First-principles data

ordered ZnSe<sub>0.25</sub>Te<sub>0.75</sub> (R3m, #160), -1.5% uniaxial strain along [0001]; PET-MAD-S 1.6 (machine-learned potential); cell volume per atom: 26.8 Å³/atom